Simulation summary

## rock salt tantalum carbide (001) surface (Fm-3m), 13.3 Å thin film
PBEsol results
surface energy: 1.7 J/m2
measured: TaC (phase not stated): mean surface energy = 1.29 J/m² (1373 K)

## ordered Hf0.5Ti0.5N (110) surface (P4/mmm), 6.6 Å thin film
PBEsol results
average nearest-neighbour interatomic distance: 2.118 Å
film thickness measured between the outermost atomic centers: 4.541 Å
minimum distance between any two atoms: 1.992 Å

## Al2S3 (Cc), neutral Al vacancy (site 2 of 2), 30-atom cell
r²SCAN+D3(BJ)-ATM results
net spin magnetisation per cell: 1 Bohr magnetons
max. atomic spin moment ms: 0.215 Bohr magnetons

## rutile titanium dioxide (001) surface (P42/mnm), 4.4 Å thin film
r2SCAN results
computed band gap: 1.7 eV
measured: bulk TiO2 (rutile, P42/mnm): band gap = 3.1 eV (bulk)

## ordered MgS0.8Te0.2 (100) surface (I-4m2), 8.3 Å thin film
HSE06 results
IP: 5.7 eV

## Ba2CaB2O6 (100) surface (C2/m), 12.6 Å thin film
HSE06@PBE results
IP: 5.3 eV

## Ag3NbTeS3 (R3m)
PBEsol results
polycrystalline shear wave velocity: 1.694 km s⁻¹
elastic-constant Debye temperature TD: 187.7 K

## TiCu2, (001) slab, ≈9-Å-thick layer with the outermost Cu substituted by Ru, indices in the ordered crystal's lattice basis
PBEsol results
average nearest-neighbour interatomic distance: 2.487 Å
geometric thickness (center to center of the outermost atoms): 7.046 Å
nearest-neighbour separation between a substitutional atom and the host film: 2.424 Å